Computed values

Formula; Space group; System; Functional; Distance from Yb to its farthest first-shell neighbor [Å]; Strain perpendicular to the (100) plane [%]
YbSi; Cmcm; +1% isotropic strain within the (100) plane; PBE; 3.915; -0.664